First-principles data

Formula, Theory, Remark, Result
Fm-3m YSe(100) on I4/mmm BaO2(001), r2SCAN+rVV10, this method failed a lab check: work of separation, work of separation 3.23 J/m²
I-42d AgInS2(101) on Fm-3m PbSe(100), r2SCAN+rVV10, -, work of separation 0.47 J/m²; shortest distance across 2.67 Å; interface dipole 1.39 eV
Nd(0001) [P63/mmc]/WN(0001) [P-6m2] interface, r2SCAN+rVV10, -, work of separation 4.82 J/m²; shortest distance across 2.27 Å; contact potential -3.80 eV
Mo3Te4(01-12) [R-3]/La2O3(0001) [P-3m1] interface, r2SCAN+rVV10, this method failed a lab check: work of separation, work of separation 0.43 J/m²
ZrAl3(001) [I4/mmm]/Rb2PtC2(10-10) [P-3m1] interface, r2SCAN+rVV10, this method failed a lab check: work of separation, work of separation 0.36 J/m²
Pnma SrRuO3(100) on I4/mcm Pt3Ge(112), r2SCAN+rVV10, -, work of separation 2.25 J/m²; shortest distance across 2.13 Å; contact potential -1.72 eV
BiOBr(001) [P4/nmm]/SiB3(110) [Imma] interface, r2SCAN+rVV10, -, work of separation 0.76 J/m²; shortest distance across 2.02 Å; interface dipole 0.15 eV
Be(10-10) [P63/mmc]/ZrO2(11-1) [P21/c] interface, r2SCAN+rVV10, this method failed a lab check: work of separation, work of separation 1.28 J/m²
film of W(110) on LaOCl(001), r2SCAN+rVV10, this method failed a lab check: a work of adhesion's change between two substrates, work of separation 0.60 J/m²; work of adhesion (at most twice the metal's surface energy) 0.60 J/m²; contact angle 148 degrees
VN(100) [Fm-3m]/LaMg2(100) [Fd-3m] interface, r2SCAN+rVV10, -, work of separation 1.67 J/m²; shortest distance across 2.07 Å; contact potential 0.20 eV
P63/mmc MnBi(10-10) on Fm-3m LaP(100), r2SCAN+rVV10, this method failed a lab check: work of separation, work of separation 0.65 J/m²
HfZrO4(10-2) [P21] [ferroelectric hafnia (210)]/SnWO4(010) [Pnna] interface, r2SCAN+rVV10, -, work of separation 0.96 J/m²; shortest distance across 2.08 Å; interface dipole 0.50 eV
BaZrN2(001) [P4/nmm]/TaRuSb(110) [F-43m] interface, r2SCAN+rVV10, -, work of separation 1.67 J/m²; shortest distance across 2.00 Å; interface dipole -3.69 eV
film of W(110) on Y2SiO5(−111), r2SCAN+rVV10, this method failed a lab check: a work of adhesion's change between two substrates, work of separation 1.42 J/m²; work of adhesion (at most twice the metal's surface energy) 1.42 J/m²; contact angle 130 degrees
C(100) [Fd-3m]/NaErS2(10-14) [R-3m] interface, r2SCAN+rVV10, -, work of separation 0.73 J/m²; shortest distance across 1.87 Å; interface dipole 1.61 eV
Cu(100) [Fm-3m]/CaZnF4(001) [I41/a] interface, r2SCAN+rVV10, this method failed a lab check: work of separation, work of separation 0.58 J/m²